Calculated properties

crystal & system & theory & remark & minimum segregation energy over all sites, relative to a substitutional site in bulk Ir (negative if bound) [eV] \\
\hline
Ta at the Σ5 (001) twist grain boundary in fcc Ir & areal solute density 1/0.74 nm⁻² & RPBE & the same calculation in r2SCAN missed its lab check & -0.23 \\
sulfur at the coincidence-lattice interface of iridium (111) with the tantalum-terminated (0001) face of WC-type TaN & solute coverage 1 atom per 1.02 nm², 16:13 coincidence cell, 13.9° rotation, TaN strained 2.7% and 2.7% & RPBE & not checked against measurements; an idealized interface, with no sites tried inside the TaN & -1.15 \\